Calculated properties

According to optB88-vdW, PPt$_{3}$Y (I4mm) has a volume of 18 Å³ per atom.